formula  system  theory  remark  result
θ-CuAl2(001)/WC-type TaN(0001) coincidence interface with Al and N terminations respectively, Mn on an Al site  A = 1.08 nm² per solute, coincidence lattice of 3:15 surface meshes, azimuthal rotation 15°, TaN strained by 0.1% and -3.7%  GGA-PBEsol  the same calculation in r2SCAN missed its lab check; an idealized interface, with no sites tried inside the TaN; may depend strongly on the coverage; the conductor would break within itself first; the fracture surfaces are metastable  Rice-Wang change in cleavage work per impurity atom (negative when embrittling), impurity left on the CuAl2 side of the cleaved interface -0.41 eV
Ti substituting for Al at the coincidence interface of RuAl(110) with N-terminated TiN(111)  one solute atom per 1.64 nm², matched at 13:21 surface cells, rotated by 11.3°, TiN strained by 1.7% and -1.2%  RPBE  the same calculation in r2SCAN missed its lab check; an idealized interface, with no sites tried inside the TiN  Rice-Wang change in cleavage work per impurity atom (negative when embrittling), impurity left on the TiN side of the cleaved interface 0.60 eV
Mg on the Si site at the (112)[1-10] symmetric tilt grain boundary in C11b MoSi2  solute coverage of one atom per 0.82 nm²  r²SCAN  not checked against measurements  change in ideal work of separation per segregant atom, Rice-Wang thermodynamic model, segregant at its most favourable site on either fracture surface (negative if embrittling) -0.71 eV; areal change in separation energy caused by the solute, for the most favorable site on either fracture surface -0.14 J/m^2; FS segregation energy of the solute from a substitutional site in bulk MoSi2, minimum-energy site on either fracture surface (negative = bound) -1.21 eV
interstitial H at the coincidence interface of C54 TiSi2(001) with N-terminated wurtzite AlN(000-1)  solute coverage of one atom per 0.79 nm², surface unit cells matched 4:9, relative rotation 0.1°, 2.5% and 1.9% strain on AlN, a < b < c setting  r²SCAN  this method missed its lab check; an idealized interface, with no sites tried inside the AlN; on the faces it's nearly two separate defects; the conductor would break within itself first; the fracture surfaces are metastable  Rice-Wang change in cleavage work per impurity atom (negative when embrittling), impurity left on the TiSi2 side of the cleaved interface -0.86 eV; segregation-induced change in W_sep per unit area (solute staying on the TiSi2 fracture surface) -0.18 J/m^2
RhAl(110)/α-quartz SiO2(0001) CSL heterointerface (O-terminated SiO2) with interstitial C  A = 1.25 nm² per solute, coincidence lattice of 10:6 surface meshes, azimuthal rotation 0°, SiO2 strained by 0.9% and -1.1%  r²SCAN  this method missed its lab check; an idealized interface, with no sites tried inside the SiO2; the partner has distorted; the conductor would break within itself first; the fracture surfaces are metastable; the bare oxygen-rich face may have a lower form  Rice-Wang change in cleavage work per impurity atom (negative when embrittling), impurity left on the RhAl side of the cleaved interface 0.23 eV
interfacial F in the Cu(111)/TaN(111) coincidence cell (rocksalt TaN terminated by Ta)  A = 0.72 nm² per solute, coincidence lattice of 13:9 surface meshes, azimuthal rotation 13.9°, TaN strained by -2.3% and -2.3%  GGA-PBEsol  the same calculation in r2SCAN missed its lab check; an idealized interface, with no sites tried inside the TaN; the partner has distorted; the conductor would break within itself first  Rice-Wang change in work of separation per solute atom, solute on the Cu fracture surface (negative if embrittling) -1.08 eV
chlorine substituted on an Ni site at the coincidence interface of Pnma NiSi(010) with bilayer graphene  solute coverage of one atom per 1.13 nm², surface unit cells matched 4:21, relative rotation 12.6°, 2.4% and 1% strain on graphene  rev-vdW-DF2  the same calculation in r2SCAN missed its lab check; an idealized interface, with no sites tried inside the graphene  Rice-Wang change in cleavage work per impurity atom (negative when embrittling), impurity left on the NiSi side of the cleaved interface -0.99 eV
sigma-9 (114)[1-10] symmetric tilt grain boundary in bcc W containing Mg  solute coverage of one atom per 0.85 nm²  RPBE  only its sign in r2SCAN was checked against measurements  change in ideal work of separation per segregant atom, Rice-Wang thermodynamic model, segregant at its most favourable site on either fracture surface (negative if embrittling) -1.20 eV
substitutional Ag on the Ir site at the Σ3 (112)[1-10] symmetric tilt grain boundary of CsCl-type IrAl  solute coverage of one atom per 0.88 nm²  r²SCAN  not checked against measurements  change in ideal work of separation per segregant atom, Rice-Wang thermodynamic model, segregant at its most favourable site on either fracture surface (negative if embrittling) -1.26 eV; areal change in separation energy caused by the solute, for the most favorable site on either fracture surface -0.23 J/m^2; FS segregation energy of the solute from a substitutional site in bulk IrAl, minimum-energy site on either fracture surface (negative = bound) -2.02 eV
Co substituting for Si at the coincidence interface of tetragonal WSi2(110) with Ti-terminated TiN(111)  one solute atom per 0.71 nm², matched at 4:9 surface cells, rotated by 0.2°, TiN strained by 1.2% and 0.4%  r²SCAN  this method missed its lab check; an idealized interface, with no sites tried inside the TiN; may not be fully relaxed; the conductor would break within itself first  Rice-Wang change in cleavage work per impurity atom (negative when embrittling), impurity left on the TiN side of the cleaved interface 1.06 eV; segregation-induced change in W_sep per unit area (solute staying on the TiN fracture surface) 0.24 J/m^2
Be segregant at the Σ3 (111)[1-10] STGB in bcc Mo  solute coverage of one atom per 0.69 nm²  GGA-PBEsol  only its sign in r2SCAN was checked against measurements  change in ideal work of separation per segregant atom, Rice-Wang thermodynamic model, segregant at its most favourable site on either fracture surface (negative if embrittling) 0.31 eV
Cr at the Ru(0001)/TiN(111) coincidence interface with N-terminated TiN  A = 1.01 nm² per solute, coincidence lattice of 16:13 surface meshes, azimuthal rotation 13.9°, TiN strained by 0.3% and 0.3%  GGA-PBEsol  the same calculation in r2SCAN missed its lab check; an idealized interface, with no sites tried inside the TiN  Rice-Wang change in work of separation per solute atom, solute on the Ru fracture surface (negative if embrittling) 0.48 eV